Within PET-OMAD-S+D3(BJ) (machine-learned potential), Mg2CdZnS4 (I-42m, no. 121) is found to have a bulk modulus of 66 GPa.

Within PBEsol, PbTi4O9 (C2) is found to have a lowest optical phonon at the zone centre (negative if imaginary) of 52.33 cm⁻¹, a mean electronic relative permittivity of 5.451 and a long-wavelength refractive index (mean over directions) of 2.335.